Simulation summary

r2SCAN ΔSCF on r2SCAN+rVV10 geometries predicts that a C atom (in C2H5OSb; bonded to 3 H and C) of the adsorbed product of the step O-H* + O-Sb(OEt)2* → (O)2Sb(OEt)* + EtOH (earlier: Sb(OEt)3 binds at O-H and loses OEt as EtOH) on amorphous SiO2 with 4.1 OH per nm² (coverage 0.69 per nm²) (remark: its lab check passed, but had no case like this; one small patch, and a learned potential made the glass; the surface is metastable, as it has a lower form; the product may have lower forms; less sure, as electrons probably drifted into a level that the hole pulls down) has a C 1s core ionization energy (relative to the vacuum level of the surface with no adsorbate, calibrated using one experimental peak) of 290.23 eV.

r2SCAN+rVV10 gives a shorted capacitor of wurtzite Al0.67Sc0.33N (0001) on Mo(110) and under W(110) (8 cation planes thick, ordered alloy with zigzag chains of the rarer cation, bcc Mo and bcc W strained to fit the film, abrupt single-domain model, polarized toward the top interface, planes counted from the interface that the polarization points away from) (remark: not checked against measurements) a mean cation Bader charge q_Bader in cation plane 1 of 2.18 e, a mean cation Bader charge q_Bader in cation plane 2 of 2.23 e, a mean cation Bader charge q_Bader in cation plane 3 of 2.23 e, a mean cation Bader charge q_Bader in cation plane 4 of 2.22 e, a mean cation Bader charge q_Bader in cation plane 5 of 2.22 e and a mean cation Bader charge q_Bader in cation plane 6 of 2.22 e.

PBEsol on r2SCAN geometries predicts that platinum diffusing interstitially in tungsten carbide (WC) (P-6m2, no. 187) (remark: not checked against measurements) has an in-plane migration barrier, (001) plane of 1.75 eV, an upper limit on the migration energy for diffusion in all three dimensions of 4.20 eV, a solution energy at the highest saddle point, relative to bulk Pt of 13.41 eV, a ΔE (true interstitial − most stable form, on a host atom's site) of 0.54 eV and an activation energy for migration as a true interstitial, with no stop on a host atom's site of 3.95 eV.

ωB97X-D3(BJ) predicts that the protonolysis reaction SiH2Cl2(g) + CH3CH2OH(g) → SiHCl2OCH2CH3(g) + H2(g) has an entropy of activation at 298 K and 1 bar (singlet pathway, from separated reactants) of -171.4 J/(mol K) and a zero-point energy correction to the activation enthalpy from separated reactants (singlet pathway) of -5.1 kJ/mol.

r2SCAN+rVV10 gives a C atom (in CH3Zn; bonded to 3 H and Zn) of reacted ZnMe2 (split into CH3Zn (on Co) and CH3 (on Co)) on clean (0001) surface of cobalt (θ = 1.19 nm⁻²) (remark: other products may be lower) a C–H bond length of 1.09 angstrom, a C–Zn bond length of 1.94 angstrom and a z coordinate relative to the highest non-hydrogen atom of the slab without adsorbate of 4.0 angstrom.

HSE predicts that a substitutional potassium impurity at the magnesium site in ordered Mg0.125Zn0.875Se (F-43m, no. 216) (ordered structure, atoms exchanged with the bulk elements) (remark: not checked against measurements) has a formation energy (EF = Eg/2) of 2.90 eV, a thermodynamically stable charge state at EF = E_VBM + Eg/2 of -1 e, an E_f(q = +1, EF = E_VBM) of 2.89 eV, an E_f(q = 0, EF = E_VBM) of 3.47 eV and an E_f(q = -1, EF = E_VBM) of 4.15 eV.

HSE06 ΔSCF on r2SCAN geometries gives an O atom (of a hydroxyl; neighbours In at 2.21 Å (which has 5 O), In at 2.39 Å (5 O), In at 2.41 Å (5 O); H at 0.968 Å; 0.97 Å from the defect) at interstitial H (charge -1; as a hydroxyl; nearest metals In at 2.6 Å, In at 2.7 Å, In at 2.7 Å, In at 2.7 Å and In at 2.7 Å) in amorphous In-Ga-Zn oxide (In:Ga:Zn = 4:1:1) (remark: a learned potential made the glass; the structure isn't a minimum in HSE06; it may ionize in a larger cell; metals trap two of the electrons, and in HSE06 such forms are almost never as stable as charge +1; without the cell's charged background, about 0.2 eV higher per unit of positive charge) an EB(O 1s) − ⟨EB(O 1s, defect-free film)⟩ of 1.29 eV.

ωB97X-D3(BJ) predicts that the gas-phase protonolysis TS for Ti(OH)Cl3 + H2O → Ti(OH)2Cl2 + HCl (along the singlet reaction coordinate) has a Ti-Cl distance (breaking bond) of 2.76 angstrom, a Mayer bond order of the scissile titanium–chlorine bond of 0.43, a H-O distance (breaking bond) of 1.28 angstrom, a Mayer bond order of the scissile hydrogen–oxygen bond of 0.32, a Ti-O distance (forming bond) of 1.91 angstrom and a Mayer bond index for the forming Ti-O bond of 0.74.

PBEsol ΔSCF on r2SCAN+rVV10 geometries gives an I atom (bonded to Ge of the surface) of reacted SiH2I2 (split into H3IO2Si (with H2O2 from the slab, with no bond to the surface), H (on Ge) and I (on Ge)) on Ge(100)-(2×1), with one OH and one H on each dimer, and every OH on the same side of the row (coverage 0.78 per nm²) (remark: its lab check passed, but had no case like this; other products may be lower) an I 3d5/2 core ionization energy (relative to the vacuum level of the surface with no adsorbate, calibrated using one experimental peak) of 624.32 eV.

r²SCAN predicts that a Ga atom (neighbours O at 1.87, 1.91 and 1.93 Å; H at 1.55 Å; nearest metal In at 3.04 Å; 1.55 Å from the defect) at an O vacancy holding one H (charge -1; as H on metal; the missing O was bonded to 2 In and 1 Ga; nearest metals In at 1.6 Å, In at 2.1 Å, Ga at 2.4 Å, Zn at 3.6 Å and In at 3.9 Å) in amorphous InGaZnO_x (In/Ga/Zn molar ratio 10/1/1) (remark: such values missed their lab check; a learned potential made the glass; it may ionize in a larger cell; metals trap two of the electrons, and in HSE06 such forms are almost never as stable as charge +1) has a ⁷¹Ga QCC (C_Q) of 41.1 MHz and an electric field gradient asymmetry parameter of 0.55.

r²SCAN gives an O atom (bonded to 3 Ga; 3.48 Å from the defect) at an O vacancy with one H 2.6 Å away (charge -1; as H on metal; the missing O was bonded to 1 Ga and 3 Zn; the metals nearest to the vacant site are Ga at 1.5 Å, Zn at 1.7 Å, Zn at 1.8 Å, Zn at 3.0 Å and Ga at 3.3 Å) in amorphous InGaZnO_x (In/Ga/Zn molar ratio 1/3/2) (remark: such values missed their lab check; a learned potential made the glass; metals trap two of the electrons, and in HSE06 such forms are almost never as stable as charge +1) a NQCC C_Q for ¹⁷O of 5.52 MHz and an electric field gradient asymmetry parameter of 0.18.

harmonic transition-state theory on RPBE//rev-vdW-DF2 gives the elementary step WOCl4* → WOCl3* + Cl* on Si-terminated WSi2(112) (tetragonal phase) at an initial Cl* coverage of 6.4 nm⁻² (A = 1.24 nm²) (remark: the surface itself rearranges; the layer has a lower arrangement that the search missed; may include a further rebuilding of the surface; only an estimate, as no saddle converged; may be too fast, as any rise to the separated fragments isn't counted; the reactant is unbound in this method, so this means little) a log10 k_fwd (s⁻¹) at 200 °C of 4.1, a log10 k_fwd (s⁻¹) at 300 °C of 5.6 and a log10 k_fwd (s⁻¹) at 400 °C of 6.7.

harmonic transition-state theory on optB88-vdW//rev-vdW-DF2 gives bond scission in MoOCl* yielding MoO* + Cl* on Si-terminated Mo3Si(110) after adsorption of an additional 14.8 Si atoms nm⁻² (A = 1.35 nm²) (remark: the same calculation in rev-vdW-DF2 missed its lab check on clean surfaces' barriers; the surface itself rearranges; an adsorbed state may be short-lived; the layer rearranges into a higher form than its reference, and a lower one may exist; the layer has a lower arrangement that the search missed) a log₁₀(k_−1/s⁻¹), reverse step, per site with θ = 1 for each reacting adsorbate, T = 300 °C of 7.7.

rev-vdW-DF2 gives a single Rh atom adsorbed on the pristine β-Mo2N(001) surface a shortest adatom–N bond length at the saddle point of the hop with the lowest activation energy of 1.98 angstrom, an adatom height at the transition state of the easiest hop, relative to the clean surface's outermost atom of 1.50 angstrom, a QTAIM (Bader) charge at the saddle point of the lowest-barrier hop of -0.23 e and an abs(μ_spin) on the adatom (Hirshfeld, easiest-hop saddle) of 0.00 μ_B.

DD-PBE0 on HSE06 geometries gives the complex formed by a substitutional phosphorus impurity at the silicon site and a silicon vacancy defect in zircon-type ZrSiO4 (charge 0, spin 1/2, about Cs symmetry, nucleus: P with 4 O at 1.53 to 1.55 Å, part of the defect, 3.4 Å from the atom with the most spin) a spin density integrated over the atom's Voronoi cell of 0.000 electrons.

PBEsol ΔSCF on r2SCAN+rVV10 geometries gives a surface Mg atom (bonded to 5 O; 2.2 Å below the adsorbate-free surface's top heavy atom) beside intact adsorbed SiHCl3 on bare MgO(100) surface (θ = 0.71 nm⁻²) (remark: its lab check passed, but had no case like this; a bond of the surface opens) a Mg 2p3/2 binding energy shift relative to the substrate peak of 0.45 eV.

r2SCAN + Kubo-Greenwood on PBEsol geometries gives random substitution of aluminum by magnesium in aluminum (Al) (Fm-3m, no. 225) (mean over directions with stationary atoms, 25.0 defects for every 100 sites of the host lattice) a residual (zero-temperature) resistivity of 9.3 μΩ·cm and a residual electrical resistivity normalized by defect concentration of 0.37 μΩ cm per % of sites.

LAK on r2SCAN geometries gives an O atom (bonded to 1 In and 3 Zn; 2.82 Å from the defect) at two interstitial H from a split H2 (charge 0; as one H on metal and a hydroxyl; the metals nearest to either H are Zn at 1.7 Å, Zn at 1.7 Å, Zn at 2.3 Å, Zn at 2.4 Å and Zn at 2.6 Å) in amorphous In-Zn oxide (In:Zn = 1:5) (remark: such values missed their lab check; a learned potential made the glass) a NQCC C_Q for ¹⁷O of 1.46 MHz.

r2SCAN on r2SCAN+rVV10 geometries gives intact adsorbed SiMeCl3 on Ru(0001)-(2×2) with 0.25 ML of O in hcp sites (θ = 0.99 nm⁻²) (remark: at best metastable, as a reacted form is lower) a Φ (with adsorbate) of 4.64 eV.

RPBE//rev-vdW-DF2 gives the splitting of surface-bound HI into hydrogen and iodine adatoms on the (110) face of molybdenum already carrying 4.5 N(CH3)2 per square nanometer (A = 1.12 nm²) (remark: the layer rearranges into a higher form than its reference, and a lower one may exist; any barrier to entering the layer is left out; the saddle is mainly another motion than the bond's breaking) a transition-state energy relative to the gas-phase reactant of 0.86 eV.

GGA-PBEsol gives the band of the bend of OH bonded to two Al (the highest in wavenumber of 3 such; 2 modes per cell) at the reacting site before the step O-H* + HfCl4 → O-HfCl3* + HCl on a-Al2O3 with 7.2 surface OH sites per nm² (simulation cell of 1.1 nm²) (remark: not checked against measurements; one small patch, and a learned potential made the glass; other bonds also changed, which the equation doesn't show) an IIR per cell (E ⊥ surface) of 30 km/mol.

LAK with a full core hole on r2SCAN geometries predicts that an O atom (neighbours Ga at 1.85 Å (which has 4 O), Ga at 1.88 Å (4 O), Ga at 1.93 Å (4 O); 2.43 Å from the defect) at an O vacancy (charge +2; the missing O was bonded to 3 Ga; nearest metals Ga at 2.0 Å, Ga at 2.1 Å, Ga at 2.7 Å, Ga at 2.7 Å and Zn at 3.2 Å) in non-crystalline Ga-Zn oxide of metal composition Ga:Zn = 5:1 (remark: such values missed their lab check; a learned potential made the glass) has a change in oxygen K-edge X-ray absorption onset energy from that of the same atom without the defect of 0.10 eV and an O K-edge XAS centroid shift vs. the same atom in the defect-free structure of -0.12 eV.

r²SCAN predicts that Co substitution for Al at the Al-terminated θ-CuAl2(001) ∥ N-terminated WC-type TaN(0001) CSL interface (substitutional solute on the Al sublattice at 2.6 Å from the interfacial plane, 1.08 nm² per solute, 3:15 supercell matching, rotation 15°, in-plane strain in TaN of 0.1% and -3.7%) (remark: not checked against measurements; an idealized interface, with no sites tried inside the TaN) has a segregation energy relative to a substitutional site in bulk CuAl2 (negative = favorable segregation) of -0.72 eV.

r2SCAN+rVV10 gives a free-standing (101) slab of polar orthorhombic (Pca21) HfO2 with 8 cation layers (polarization along c, chlorine substituted for oxygen 2:1 on both surfaces, 1 O replaced per surface per 36 Å² cell) (remark: not checked against measurements; it may have no barrier to the lower form; only metastable) an avg. cation Bader charge, cation layer no. 7 from positive polar face of 2.66 e and an avg. cation Bader charge, cation layer no. 8 from positive polar face of 2.60 e.